{"compound": "PbSiGe2", "space_group": "P3m1", "system": "+3% biaxial strain in the (0001) plane", "method": "PBEsol", "electronic DOS in a window of about ±0.2 eV centered on the Fermi energy [states/eV per atom]": 0.185, "half-trace of the in-plane stress tensor (compression negative) [GPa]": 3.023}